PdRu11O48 (C2, No. 5) | r2SCAN+rVV10 | shear modulus 12 GPa | Young's modulus 28 GPa
SrCaAl4O8 (P21, No. 4) | DFT-r2SCAN | shear modulus 50 GPa | Young's modulus 124 GPa
Sc5As4Te (Immm, No. 71) | DFT (LDA) | shear modulus 60 GPa | Young's modulus 148 GPa
MnIr5 (C2/m, No. 12) | DFT-r2SCAN | shear modulus 192 GPa | Young's modulus 478 GPa
Lu11Y12ZrO26(O2)11 (P1, No. 1) | DFT-r2SCAN | shear modulus 64 GPa | Young's modulus 171 GPa
monoclinic Dy2O3 (C2/m) | DFT-r2SCAN | shear modulus 71 GPa | Young's modulus 186 GPa [observed: Dy2O3 (Ia-3): Young's modulus = 170 GPa (nonporous); Dy2O3 (Mn2O3 type, Ia-3): shear modulus = 64.4 GPa (polycrystal, 298 K, resonance)]
HfZr3O (R3) | DFT-r2SCAN | shear modulus 67 GPa | Young's modulus 172 GPa
Sc3Ni4Ge4 (Immm, No. 71) | DFT-r2SCAN | shear modulus 86 GPa | Young's modulus 213 GPa
orthoenstatite MgSiO3 | DFT-r2SCAN | shear modulus 79 GPa | Young's modulus 191 GPa [observed: shear modulus = 75.7 GPa (enstatite, 298 K, Voigt-Reuss-Hill average); MgSiO3 (phase not stated): Young's modulus = 90 GPa (ceramic)]
Ti3AlB4 (Pmmm, No. 47) | r2SCAN+rVV10 | shear modulus 188 GPa | Young's modulus 432 GPa
GeMoO2 (R-3m, No. 166) | r2SCAN+rVV10 | shear modulus 84 GPa | Young's modulus 214 GPa
La3Mg3Ru2 (P4/mmm, No. 123) | DFT-r2SCAN | shear modulus 21 GPa | Young's modulus 56 GPa
In5AsP4 (I-4, No. 82) | r2SCAN+rVV10 | shear modulus 33 GPa | Young's modulus 85 GPa
LaCoB (P4/nmm) | r2SCAN+rVV10 | shear modulus 44 GPa | Young's modulus 108 GPa
Cu3SbSe4 (Pmn21, No. 31) | DFT-r2SCAN | shear modulus 24 GPa | Young's modulus 65 GPa [observed: Cu3SbSe4 (I-42m): shear modulus = 19 GPa (298 K), Young's modulus = 53 GPa (298 K)]
Ca2Pd4As3 (I-4m2, No. 119) | DFT-PBEsol | shear modulus 21 GPa | Young's modulus 59 GPa